Simulation summary

hybrid DFT (HSE06) gives Te on O's site in monoclinic HfO2 [P21/c] (on the O site with 3 Hf neighbours at a mean 2.08 Å, net spin 1 μB at charge +3 and 0 μB at charge +2, in a metastable form at charge +3) (remark: it has rearranged away from the named sites; one charge is never the lowest (negative U); such energies were too low in their lab check) an Eem for electron capture at q = +3 (vertical, if radiative) of 2.85 eV and a vertical defect-to-conduction-band transition energy, initial charge +2 of 4.82 eV. HISS gives a P_C-v_Si pair in 4H-carborundum (on the hexagonal site of C and the quasi-cubic site of Si, net spin 1 μB at charge -2 and 0 μB at charge -3, in a metastable form at charge -3) (remark: the same atoms are lower as another defect; such values missed their lab check) an Eem for electron capture at q = -2 (vertical, if radiative) of 0.18 eV, a vertical defect-to-conduction-band transition energy, initial charge -3 of 1.01 eV, a vertical emission energy for radiative capture of a hole by the defect in charge state -3 of 2.67 eV and a vertical optical ionization energy, hole to the valence band, initial charge state -2 of 3.50 eV. DFT (r2SCAN) gives Re on Ga's site in wurtzite GaN [P63mc] (net spin 2 μB at charge +2 and 1 μB at charge +1) (remark: such energies were too low in their lab check) an Eem for electron capture at q = +2 (vertical, if radiative) of 0.25 eV, a vertical defect-to-conduction-band transition energy, initial charge +1 of 1.28 eV, a vertical emission energy for radiative capture of a hole by the defect in charge state +1 of 1.09 eV and a vertical optical ionization energy, hole to the valence band, initial charge state +2 of 2.12 eV. DD-r2SCAN gives Zn_Si in beta-trisilicon tetranitride (net spin 1 μB at charge +1 and 2 μB at charge 0) (remark: the spin is unsure; a lower electronic state was found; such values missed their lab check) an Eem for electron capture at q = +1 (vertical, if radiative) of 2.44 eV and a vertical optical ionization energy, hole to the valence band, initial charge state +1 of 4.52 eV. DD-r2SCAN gives Os on Zr's site in monoclinic ZrO2 [P21/c] (net spin 2 μB at charge +2 and 3 μB at charge +1) (remark: a lower electronic state was found; such values missed their lab check) an Eem for electron capture at q = +2 (vertical, if radiative) of 2.60 eV and a vertical defect-to-conduction-band transition energy, initial charge +1 of 5.64 eV. DFT (r2SCAN) gives Fe on Si's site in α-quartz SiO2 [P3221] (net spin 4 μB at charge 0 and 5 μB at charge -1, in a metastable form at charge -1) (remark: such energies were too low in their lab check) an Eem for electron capture at q = 0 (vertical, if radiative) of 3.24 eV, a vertical defect-to-conduction-band transition energy, initial charge -1 of 5.59 eV, a vertical emission energy for radiative capture of a hole by the defect in charge state -1 of 1.01 eV and a vertical optical ionization energy, hole to the valence band, initial charge state 0 of 3.37 eV. DFT (r2SCAN) predicts that interstitial Y in diamond cubic Si [Fd-3m] (net spin 0 μB at charge +3 and 1 μB at charge +2) (remark: such energies were too low in their lab check) has an Eem for electron capture at q = +3 (vertical, if radiative) of 0.71 eV and a vertical optical ionization energy, hole to the valence band, initial charge state +3 of 0.06 eV. hybrid DFT (HSE06) gives Ga_P in indium monophosphide (net spin 0 μB at charge +4 and 1 μB at charge +3, in a metastable form at charge +3) (remark: it has rearranged away from the named sites; one charge is never the lowest (negative U); such energies were too low in their lab check) an Eem for electron capture at q = +4 (vertical, if radiative) of 0.80 eV, a vertical defect-to-conduction-band transition energy, initial charge +3 of 1.31 eV and a vertical optical ionization energy, hole to the valence band, initial charge state +4 of 0.55 eV. DD-r2SCAN predicts that Co_Si in zinc-blende SiGe (an ordered alloy, net spin 1 μB at charge 0 and 2 μB at charge -1) (remark: may be a broken-symmetry spin state; such values missed their lab check) has an Eem for electron capture at q = 0 (vertical, if radiative) of 0.67 eV, a vertical defect-to-conduction-band transition energy, initial charge -1 of 0.81 eV, a vertical emission energy for radiative capture of a hole by the defect in charge state -1 of 0.29 eV and a vertical optical ionization energy, hole to the valence band, initial charge state 0 of 0.42 eV. DFT (r2SCAN) gives N_Ge in germanium (net spin 1 μB at charge 0 and 0 μB at charge -1, in a metastable form at charge 0) (remark: such energies were too low in their lab check) an Eem for electron capture at q = 0 (vertical, if radiative) of 0.07 eV and a vertical optical ionization energy, hole to the valence band, initial charge state 0 of 0.37 eV. DD-r2SCAN gives Pd_Al in α-aluminum(III) oxide [R-3c] (net spin 2 μB at charge -1 and 1 μB at charge -2) (remark: such values missed their lab check) an Eem for electron capture at q = -1 (vertical, if radiative) of 1.69 eV, a vertical defect-to-conduction-band transition energy, initial charge -2 of 4.88 eV, a vertical emission energy for radiative capture of a hole by the defect in charge state -2 of 5.26 eV and a vertical optical ionization energy, hole to the valence band, initial charge state -1 of 8.46 eV. HISS predicts that Ag_Ga in β-gallium sesquioxide [C2/m] (on the Ga site with 6 O neighbours at a mean 2.00 Å, net spin 1 μB at charge -1 and 0 μB at charge -2) (remark: the host also self-traps holes; such values missed their lab check) has a vertical emission energy for radiative capture of a hole by the defect in charge state -2 of 2.62 eV. DD-r2SCAN gives Ni on Al's site in wurtzite AlN [P63mc] (net spin 3 μB at charge 0 and 2 μB at charge -1) (remark: such values missed their lab check) an Eem for electron capture at q = 0 (vertical, if radiative) of 3.39 eV, a vertical defect-to-conduction-band transition energy, initial charge -1 of 4.85 eV, a vertical emission energy for radiative capture of a hole by the defect in charge state -1 of 1.79 eV and a vertical optical ionization energy, hole to the valence band, initial charge state 0 of 3.26 eV.